With GGA-PBEsol, we obtain for ordered Ge0.5Si0.5O2 (P63) an a of 5.075 angstrom, a unit-cell parameter c of 8.907 angstrom, a density ρ of 2.754 g cm⁻³, a mean nearest-neighbor separation of 1.638 angstrom, a shortest Ge–X distance (X in the first shell) of 1.724 angstrom and a largest Ge–ligand distance in the first coordination shell of 1.740 angstrom.
With GGA-PBE, we obtain for NbTa2SbO10 (Pm) a mean distance between the antimony site and the 5 closest atoms of 1.973 angstrom.
With MEAM (force field), we obtain for Mn2Fe3Ni5 (P2/m) (remark: doubtful: it relaxed to a cell whose proportions differ from the given one's by over 8%) a B0 of 171 GPa.
Calculations on B3SbN2As2 (P3m1) with GGA-PBEsol yield a volume per atom of 12.7 Å³/atom.